Calculated properties

r²SCAN+D3(BJ) predicts that a two-dimensional (2D) nanosheet of TaMoSe$_{4}$ in Pmma (1 layer) has an enthalpy of formation of -0.73 eV per atom.

LDA gives Li$_{5}$NBr$_{2}$ in Immm (remark: doubtful: it includes the strain energy of another functional's geometry) an enthalpy of formation of -1.21 eV per atom.

r2SCAN predicts that La$_{8}$Bi$_{2}$As$_{3}$PTe$_{2}$ in C2/m has an enthalpy of formation of -1.74 eV per atom.

LDA predicts that a two-dimensional (2D) nanosheet of Sb$_{3}$AsS$_{6}$ in P2$_{1}$/m (1 layer) (remark: doubtful: it includes the strain energy of another functional's geometry) has an enthalpy of formation of -0.22 eV per atom.